Relaxed structures from a DFT study of interstitial Ag at the Cd core of the Frank partial of interstitial type in CdTe (F-43m)

They can include metastable forms and reference structures, such as a clean host or a free molecule. Learned potentials proposed many of the starting structures, and made any amorphous part.

The defect in the dipole's cell (AgCd312Te312, charge +1), relaxed in r2SCAN:
625
Lattice="24.1519 -24.6526 0.0031 23.9229 24.6526 -0.1369 0 0 18.5481" pbc="T T T"
Te 44.293 1.367 -0.122
Cd 41.655 2.259 -0.057
Te 25.3 3.304 -0.055
Te 33.552 3.353 -0.092
Cd 28.015 4.23 -0.066
Te 41.385 5.05 -0.095
Cd 35.826 5.167 -0.065
Te 19.85 7.13 -0.058
Te 28.035 7.087 -0.083
Cd 22.572 8.001 -0.073
Cd 30.704 8.118 -0.104
Cd 38.497 9.297 -0.122
Te 22.668 10.853 -0.088
Te 30.757 10.988 -0.108
Cd 25.36 11.787 -0.098
Cd 17.406 12.18 -0.065
Cd 33.284 12.343 -0.127
Te 25.414 14.629 -0.111
Te 17.38 15.013 -0.081
Cd 28.074 15.627 -0.116
Te 28.074 18.465 -0.126
Cd 25.406 -22.24 0.014
Te 25.27 -19.417 -0.007
Cd 20.077 -18.535 0.007
Cd 27.909 -18.446 -0.012
Te 20 -15.725 -0.002
Te 27.914 -15.629 -0.011
Cd 30.605 -14.78 -0.011
Cd 22.633 -14.67 -0.011
Te 14.687 -12.521 0.024
Te 30.616 -11.964 -0.02
Te 22.631 -11.838 -0.013
Cd 33.385 -11.376 -0.024
Cd 17.259 -11.26 0.005
Cd 25.299 -10.858 -0.02
Te 9.503 -9.473 0.011
Te 33.345 -8.523 -0.034
Te 17.364 -8.416 0.003
Cd 12.055 -8.161 0.034
Te 25.337 -8.018 -0.025
Cd 36.129 -8.027 -0.038
Cd 19.943 -7.171 -0.014
Cd 28.039 -7.114 -0.03
Te 36.081 -5.15 -0.02
Cd 6.759 -5.1 0.026
Te 19.973 -4.31 -0.016
Te 28.106 -4.262 -0.037
Cd 30.846 -3.44 -0.045
Cd 22.649 -3.313 -0.029
Te 6.71 -2.281 0.01
Cd 4.051 -1.392 -0.007
Te 22.631 -0.456 -0.037
Te 30.875 -0.545 -0.029
Cd 17.059 0.304 -0.024
Cd 33.57 0.421 -0.019
Cd 25.355 0.451 -0.043
Te 17.009 3.318 0.027
Cd 19.735 4.245 -0.033
Te 11.849 8.551 0.032
Cd 14.687 8.765 -0.026
Te 14.628 11.637 -0.049
Te 12.225 -5.334 0.062
Cd 11.825 5.793 0.305
Cd 37.621 2.102 0.508
Te 8.051 1.555 2.023
Cd 40.491 -1.386 2.085
Cd 13.666 -1.034 2.1
Te 40.084 1.377 2.142
Te 40.217 -5.786 2.191
Cd 42.98 -5.191 2.193
Te 16.011 -4.685 2.248
Te 43.083 -2.369 2.161
Cd 8.051 -1.242 2.243
Te 34.987 -0.88 2.219
Cd 5.346 2.384 2.2
Cd 45.448 2.38 2.234
Te 29.428 3.296 2.25
Te 12.857 4.106 2.249
Cd 32.114 4.285 2.224
Te 37.358 4.406 2.192
Cd 39.878 5.743 2.179
Te 23.944 7.069 2.246
Te 32.09 7.189 2.214
Cd 26.643 8.015 2.226
Cd 34.513 8.733 2.186
Te 26.721 10.864 2.22
Te 34.672 11.567 2.203
Cd 21.369 11.846 2.235
Cd 29.383 11.896 2.208
Te 21.413 14.684 2.213
Te 29.452 14.749 2.201
Cd 24.102 15.591 2.21
Cd 16.078 16.036 2.233
Cd 32.034 15.969 2.196
Te 24.108 18.425 2.194
Cd 26.76 19.409 2.194
Cd 24.146 23.225 2.158
Te 24.159 -23.263 2.322
Te 21.381 -19.459 2.331
Cd 24.009 -18.432 2.32
Te 15.999 -16.098 2.33
Te 31.918 -15.755 2.296
Te 23.955 -15.609 2.312
Cd 18.604 -14.925 2.323
Cd 26.613 -14.639 2.302
Te 34.683 -12.358 2.32
Te 18.653 -12.091 2.32
Te 26.63 -11.81 2.3
Cd 13.289 -11.747 2.346
Cd 21.265 -10.94 2.308
Cd 29.331 -10.935 2.294
Te 37.429 -9.068 2.287
Te 21.314 -8.093 2.303
Te 29.368 -8.098 2.287
Cd 15.949 -7.541 2.29
Cd 32.119 -7.369 2.276
Cd 23.982 -7.09 2.297
Te 8.219 -5.854 2.318
Te 32.152 -4.492 2.273
Te 24.035 -4.239 2.287
Cd 34.927 -3.838 2.268
Cd 18.568 -3.404 2.304
Cd 26.739 -3.322 2.284
Te 2.85 -2.407 2.329
Te 18.512 -0.518 2.301
Te 26.763 -0.467 2.28
Cd 29.485 0.431 2.291
Cd 21.217 0.462 2.279
Te 21.155 3.324 2.284
Cd 23.889 4.216 2.265
Cd 15.644 4.583 2.271
Te 5.051 5.199 2.28
Cd 7.696 6.09 2.289
Te 15.829 7.504 2.282
Cd 18.582 8.21 2.264
Te 18.637 11.07 2.252
Cd 13.34 12.717 2.277
Te 13.429 -8.911 2.373
Cd 10.797 -4.596 2.373
Cd 10.532 9.469 2.384
Te 10.867 -1.757 2.464
Cd 37.393 0.055 3.494
Cd 44.432 -1.384 4.422
Cd 38.908 -4.829 4.515
Cd 33.67 0.309 4.531
Te 3.978 1.436 4.508
Te 44.091 1.395 4.507
Cd 41.377 2.193 4.521
Cd 8.958 2.361 4.548
Te 33.539 3.306 4.533
Te 41.341 5.009 4.495
Cd 35.791 5.134 4.538
Cd 11.778 5.47 4.457
Te 28.014 7.083 4.544
Te 35.955 7.949 4.481
Cd 30.675 8.113 4.516
Cd 38.517 9.281 4.517
Te 30.754 10.985 4.526
Cd 25.368 11.791 4.54
Cd 33.273 12.355 4.522
Te 25.426 14.636 4.526
Te 17.367 14.997 4.546
Cd 28.087 15.639 4.52
Cd 20.12 15.671 4.53
Te 20.133 18.495 4.501
Te 28.104 18.48 4.505
Cd 22.808 19.408 4.506
Te 22.881 22.24 4.472
Cd 25.48 -22.256 4.591
Te 25.325 -19.428 4.609
Cd 20.043 -18.562 4.646
Cd 27.957 -18.44 4.605
Te 19.989 -15.748 4.646
Te 27.923 -15.621 4.612
Cd 30.607 -14.758 4.594
Cd 22.621 -14.676 4.632
Te 30.632 -11.938 4.609
Te 22.63 -11.841 4.629
Cd 33.393 -11.303 4.632
Cd 17.258 -11.237 4.626
Cd 25.299 -10.857 4.621
Te 33.366 -8.456 4.607
Te 17.346 -8.392 4.609
Te 25.348 -8.016 4.615
Cd 36.145 -7.937 4.596
Cd 19.939 -7.183 4.62
Cd 28.051 -7.11 4.61
Cd 6.793 -5.073 4.617
Te 36.093 -5.042 4.597
Te 19.982 -4.322 4.605
Te 28.118 -4.258 4.602
Cd 14.692 -3.933 4.637
Cd 30.853 -3.42 4.592
Cd 22.654 -3.314 4.604
Te 6.824 -2.243 4.586
Te 39.136 -2.013 4.604
Cd 4.14 -1.381 4.63
Te 22.64 -0.458 4.592
Te 30.918 -0.535 4.596
Cd 17.106 0.402 4.625
Cd 25.361 0.449 4.601
Te 25.3 3.301 4.583
Te 16.965 3.358 4.588
Cd 19.72 4.246 4.595
Cd 28.012 4.227 4.563
Te 8.971 5.166 4.615
Te 19.855 7.13 4.584
Cd 22.58 8.001 4.569
Te 11.834 8.317 4.638
Cd 14.64 8.735 4.587
Te 22.676 10.855 4.553
Te 14.595 11.603 4.601
Cd 17.373 12.158 4.563
Te 14.7 -12.537 4.652
Te 9.495 -9.463 4.662
Cd 12.026 -8.109 4.686
Te 14.582 -1.075 4.688
Te 12.136 -5.276 4.761
Te 11.701 1.762 4.949
Cd 11.546 -1.097 5.091
Cd 37.213 2.19 5.096
Te 40.241 -5.805 6.825
Cd 42.995 -5.229 6.837
Te 43.351 -2.428 6.806
Te 7.662 1.395 6.814
Cd 45.452 2.338 6.801
Cd 32.09 4.267 6.83
Te 37.348 4.412 6.811
Te 32.047 7.165 6.83
Cd 34.468 8.693 6.764
Te 34.676 11.532 6.827
Cd 29.384 11.888 6.847
Te 29.446 14.741 6.84
Cd 24.1 15.594 6.841
Cd 32.018 15.981 6.84
Te 24.112 18.43 6.821
Cd 26.769 19.416 6.819
Cd 24.128 23.235 6.802
Te 24.194 -23.249 6.91
Te 21.439 -19.489 6.911
Te 29.212 -19.398 6.94
Cd 24.05 -18.431 6.916
Te 31.907 -15.7 6.926
Te 23.969 -15.608 6.943
Cd 26.629 -14.64 6.936
Te 34.691 -12.381 6.93
Te 26.643 -11.809 6.934
Cd 21.274 -10.923 6.949
Cd 29.343 -10.93 6.93
Te 37.422 -9.03 6.918
Te 21.317 -8.077 6.942
Te 29.384 -8.09 6.926
Cd 32.129 -7.333 6.928
Cd 23.99 -7.077 6.933
Te 16.093 -4.753 6.938
Te 32.168 -4.46 6.915
Te 24.038 -4.228 6.926
Cd 34.946 -3.806 6.939
Cd 18.61 -3.388 6.922
Cd 26.747 -3.315 6.924
Te 2.848 -2.397 6.927
Cd 40.858 -1.368 6.936
Te 34.958 -0.816 6.928
Te 18.551 -0.51 6.921
Te 26.783 -0.462 6.918
Cd 29.521 0.423 6.925
Cd 21.24 0.469 6.909
Te 40.025 1.355 6.876
Cd 5.06 2.446 6.897
Te 21.151 3.331 6.912
Te 29.409 3.286 6.882
Cd 23.887 4.219 6.901
Cd 40.041 5.722 6.858
Cd 7.718 6.16 6.923
Te 23.952 7.07 6.886
Te 15.807 7.488 6.917
Cd 26.652 8.011 6.871
Cd 18.578 8.211 6.9
Cd 10.54 9.424 6.926
Te 26.722 10.86 6.858
Te 18.629 11.07 6.883
Cd 21.365 11.849 6.869
Cd 13.333 12.752 6.915
Te 21.409 14.689 6.855
Cd 16.081 16.022 6.866
Te 16.012 -16.062 6.988
Cd 18.612 -14.882 6.959
Te 18.652 -12.054 6.952
Cd 13.278 -11.761 6.95
Te 13.437 -8.931 6.982
Cd 15.975 -7.602 6.953
Te 8.16 -5.845 6.967
Cd 8.075 -1.415 6.969
Cd 37.753 -0.556 6.972
Cd 15.903 4.533 6.979
Cd 10.693 -4.522 7.097
Te 12.975 4.719 7.112
Te 10.751 -1.752 7.61
Te 12.002 2.139 7.657
Te 14.538 -0.914 8.829
Cd 9.2 2.524 8.82
Cd 38.94 -4.772 9.124
Te 39.098 -1.981 9.082
Te 44.187 1.338 9.118
Te 41.591 4.957 9.144
Cd 33.282 12.332 9.147
Te 28.072 18.463 9.147
Cd 22.827 19.398 9.148
Cd 25.421 -22.235 9.248
Te 33.377 -8.458 9.241
Te 25.359 -8.006 9.248
Cd 36.148 -7.895 9.238
Cd 28.062 -7.1 9.245
Te 28.135 -4.249 9.238
Cd 14.668 -3.757 9.168
Cd 30.871 -3.405 9.248
Cd 22.648 -3.31 9.245
Cd 44.458 -1.449 9.217
Te 22.633 -0.453 9.236
Te 30.951 -0.524 9.24
Cd 17.057 0.305 9.25
Cd 25.358 0.451 9.232
Te 3.903 1.425 9.237
Cd 41.487 2.158 9.175
Te 25.302 3.304 9.218
Te 33.43 3.295 9.192
Cd 19.738 4.246 9.242
Cd 28.021 4.226 9.211
Cd 35.726 4.923 9.21
Te 9.052 5.263 9.233
Cd 38.4 6.334 9.195
Te 19.855 7.13 9.216
Te 28.027 7.082 9.189
Te 35.769 7.931 9.154
Cd 22.579 8.001 9.203
Cd 30.698 8.105 9.17
Cd 14.69 8.77 9.246
Cd 38.445 9.365 9.183
Te 22.671 10.853 9.189
Te 30.758 10.977 9.163
Te 14.632 11.643 9.22
Cd 25.363 11.785 9.176
Cd 17.408 12.189 9.205
Te 25.414 14.628 9.161
Te 17.382 15.023 9.188
Cd 28.074 15.625 9.158
Cd 20.134 15.694 9.178
Te 20.14 18.515 9.171
Te 22.924 22.227 9.151
Te 25.294 -19.409 9.257
Cd 20.234 -18.542 9.265
Cd 27.93 -18.429 9.258
Te 20.01 -15.734 9.272
Te 27.931 -15.61 9.258
Cd 22.633 -14.665 9.261
Cd 30.62 -14.748 9.261
Te 14.663 -12.486 9.303
Te 30.641 -11.928 9.252
Te 22.648 -11.831 9.26
Cd 17.264 -11.253 9.28
Cd 33.408 -11.318 9.251
Cd 25.316 -10.847 9.253
Te 9.502 -9.482 9.284
Te 17.359 -8.41 9.277
Cd 12.049 -8.161 9.309
Cd 19.941 -7.166 9.259
Te 12.223 -5.335 9.335
Cd 6.758 -5.101 9.299
Te 36.112 -5.003 9.259
Te 19.972 -4.306 9.258
Te 6.705 -2.283 9.284
Cd 4.044 -1.393 9.274
Cd 33.706 0.347 9.342
Te 17.011 3.318 9.3
Te 11.852 8.557 9.305
Cd 11.822 5.799 9.581
Te 8.046 1.556 11.293
Cd 13.666 -1.032 11.375
Cd 45.474 2.371 11.405
Te 37.426 -9.056 11.531
Te 40.207 -5.782 11.469
Cd 42.964 -5.176 11.483
Te 16.009 -4.68 11.523
Te 32.236 -4.418 11.55
Te 43.026 -2.359 11.456
Cd 8.051 -1.24 11.513
Te 26.778 -0.463 11.545
Cd 29.51 0.423 11.548
Te 40.152 1.402 11.519
Cd 5.34 2.388 11.467
Te 29.417 3.29 11.534
Te 12.855 4.106 11.518
Cd 23.894 4.216 11.54
Te 37.318 4.221 11.52
Cd 15.643 4.583 11.542
Cd 40.002 5.633 11.459
Te 23.949 7.069 11.522
Te 32.046 7.182 11.511
Cd 26.65 8.011 11.508
Cd 18.583 8.21 11.536
Cd 34.456 8.73 11.53
Te 26.723 10.861 11.494
Te 18.637 11.07 11.521
Te 34.669 11.563 11.48
Cd 21.369 11.847 11.51
Cd 29.387 11.89 11.482
Cd 13.338 12.728 11.538
Te 21.412 14.684 11.496
Te 29.454 14.744 11.473
Cd 24.103 15.583 11.486
Cd 16.075 16.048 11.5
Cd 32.035 15.966 11.468
Te 24.112 18.416 11.47
Cd 26.761 19.405 11.469
Cd 24.155 23.222 11.484
Te 24.187 -23.267 11.553
Te 21.449 -19.465 11.621
Te 29.195 -19.45 11.563
Cd 24.064 -18.42 11.6
Te 16.034 -16.106 11.61
Te 31.918 -15.751 11.566
Te 23.975 -15.597 11.579
Cd 18.616 -14.899 11.598
Cd 26.63 -14.62 11.571
Te 34.683 -12.352 11.587
Te 18.665 -12.069 11.59
Te 26.654 -11.79 11.572
Cd 13.274 -11.733 11.648
Cd 21.279 -10.924 11.574
Cd 29.354 -10.902 11.569
Te 21.32 -8.08 11.573
Te 29.407 -8.063 11.562
Cd 15.948 -7.536 11.568
Cd 32.159 -7.297 11.557
Cd 23.991 -7.081 11.565
Te 8.22 -5.857 11.589
Cd 10.796 -4.597 11.647
Te 24.041 -4.232 11.557
Cd 35.009 -3.618 11.569
Cd 18.567 -3.401 11.578
Cd 26.747 -3.317 11.552
Te 2.858 -2.412 11.617
Cd 40.411 -1.354 11.569
Te 35.212 -0.659 11.589
Te 18.511 -0.516 11.574
Cd 21.216 0.464 11.552
Te 21.158 3.326 11.558
Cd 32.101 4.285 11.56
Cd 7.689 6.093 11.564
Te 15.831 7.503 11.552
Te 13.424 -8.901 11.65
Te 10.867 -1.758 11.735
Cd 10.531 9.475 11.655
Cd 37.442 1.587 12.642
Cd 41.65 2.22 13.733
Cd 11.773 5.463 13.729
Cd 25.471 -22.254 13.842
Cd 36.134 -7.972 13.846
Te 36.084 -5.095 13.821
Cd 38.92 -4.818 13.82
Te 38.879 -2.033 13.814
Cd 44.367 -1.446 13.754
Cd 33.641 0.388 13.75
Te 3.975 1.436 13.774
Te 44.301 1.363 13.751
Cd 8.94 2.358 13.823
Cd 28.016 4.225 13.849
Te 41.393 5.03 13.796
Cd 35.883 5.089 13.779
Te 28.016 7.082 13.833
Te 35.964 7.939 13.768
Cd 22.58 7.999 13.843
Cd 30.675 8.117 13.829
Cd 38.512 9.273 13.783
Te 22.676 10.852 13.828
Te 30.754 10.989 13.805
Cd 25.369 11.787 13.814
Cd 17.371 12.155 13.832
Cd 33.275 12.356 13.802
Te 25.429 14.631 13.802
Te 17.363 14.991 13.811
Cd 28.09 15.635 13.793
Cd 20.111 15.683 13.808
Te 20.129 18.505 13.785
Te 28.109 18.476 13.778
Cd 22.813 19.395 13.784
Te 22.844 22.225 13.768
Te 25.314 -19.428 13.916
Cd 20.075 -18.531 13.9
Cd 27.948 -18.447 13.892
Te 20.014 -15.723 13.912
Te 27.917 -15.628 13.885
Cd 30.602 -14.77 13.866
Cd 22.645 -14.662 13.899
Te 14.706 -12.542 13.927
Te 30.622 -11.951 13.883
Te 22.638 -11.83 13.897
Cd 33.383 -11.323 13.903
Cd 17.258 -11.235 13.899
Cd 25.307 -10.851 13.889
Te 9.495 -9.461 13.937
Te 33.351 -8.48 13.876
Te 17.347 -8.39 13.883
Te 25.35 -8.01 13.884
Cd 19.939 -7.181 13.892
Cd 28.053 -7.105 13.875
Cd 6.796 -5.074 13.889
Te 19.982 -4.32 13.877
Te 28.122 -4.254 13.871
Cd 14.691 -3.929 13.914
Cd 30.863 -3.423 13.852
Cd 22.654 -3.313 13.873
Te 6.835 -2.244 13.861
Cd 4.153 -1.379 13.91
Te 22.641 -0.457 13.862
Te 30.916 -0.534 13.867
Cd 17.106 0.403 13.899
Cd 25.363 0.45 13.862
Te 25.301 3.302 13.86
Te 33.548 3.344 13.852
Te 16.965 3.358 13.861
Cd 19.719 4.246 13.868
Te 8.965 5.163 13.887
Te 19.853 7.13 13.857
Te 11.83 8.31 13.906
Cd 14.637 8.73 13.855
Te 14.592 11.597 13.86
Cd 12.025 -8.105 13.97
Te 12.134 -5.272 14.037
Te 14.58 -1.071 13.963
Te 11.686 1.76 14.218
Cd 11.543 -1.1 14.362
Ag 36.676 -0.326 14.416
Cd 37.731 1.939 15.527
Cd 40.467 -1.429 16.04
Te 40.247 -5.844 16.105
Cd 42.997 -5.181 16.111
Te 43.091 -2.372 16.082
Te 7.647 1.396 16.091
Te 40.462 1.376 16.124
Cd 45.519 2.366 16.083
Cd 32.107 4.294 16.136
Cd 39.988 5.78 16.12
Te 32.092 7.194 16.129
Cd 34.542 8.699 16.077
Te 26.721 10.861 16.135
Te 34.68 11.542 16.105
Cd 21.36 11.846 16.141
Cd 29.382 11.893 16.123
Te 21.408 14.686 16.124
Te 29.447 14.745 16.116
Cd 24.1 15.589 16.115
Cd 16.075 15.989 16.139
Cd 32.019 15.984 16.115
Te 24.12 18.424 16.099
Cd 26.775 19.414 16.091
Cd 24.128 23.232 16.067
Te 24.246 -23.249 16.193
Te 21.37 -19.473 16.229
Te 29.204 -19.408 16.223
Cd 23.994 -18.445 16.214
Te 16.02 -16.062 16.25
Te 31.898 -15.715 16.199
Te 23.958 -15.62 16.219
Cd 18.616 -14.889 16.225
Cd 26.619 -14.663 16.211
Te 34.682 -12.406 16.2
Te 18.651 -12.058 16.222
Cd 13.293 -11.771 16.239
Te 26.616 -11.833 16.209
Cd 29.315 -10.974 16.205
Cd 21.27 -10.928 16.217
Te 37.416 -9.072 16.171
Te 21.314 -8.081 16.213
Te 29.332 -8.138 16.2
Cd 15.977 -7.605 16.23
Cd 32.076 -7.426 16.2
Cd 23.985 -7.08 16.201
Te 8.162 -5.841 16.242
Te 16.093 -4.754 16.212
Te 32.086 -4.562 16.184
Te 24.033 -4.231 16.197
Cd 34.887 -4.065 16.186
Cd 18.612 -3.389 16.196
Cd 26.741 -3.316 16.188
Te 2.849 -2.398 16.199
Cd 8.082 -1.411 16.245
Te 34.673 -1.111 16.229
Te 18.552 -0.511 16.195
Te 26.771 -0.462 16.186
Cd 29.502 0.434 16.179
Cd 21.242 0.468 16.181
Cd 5.037 2.436 16.176
Te 21.149 3.329 16.186
Te 29.425 3.298 16.168
Cd 23.884 4.217 16.175
Te 37.383 4.638 16.159
Cd 7.712 6.146 16.199
Te 23.949 7.068 16.162
Te 15.802 7.486 16.189
Cd 26.647 8.012 16.152
Cd 18.573 8.209 16.172
Cd 10.532 9.402 16.197
Te 18.624 11.068 16.156
Cd 13.328 12.717 16.181
Te 13.441 -8.936 16.257
Cd 15.901 4.531 16.252
Cd 10.694 -4.518 16.374
Te 12.972 4.711 16.383
Te 10.756 -1.747 16.886
Te 11.995 2.131 16.925
Cd 36.979 -0.13 17.644
Te 14.54 -0.915 18.103
Cd 9.195 2.519 18.092
Cd 38.894 -4.881 18.386
Cd 14.671 -3.758 18.443
Te 38.966 -2.07 18.365
Cd 44.391 -1.442 18.388
Te 35.938 7.989 18.422
Cd 20.131 15.694 18.444
Te 20.145 18.515 18.427
Cd 22.83 19.407 18.416
Te 22.872 22.238 18.393
Te 3.893 1.425 18.53
Te 9.056 5.259 18.505
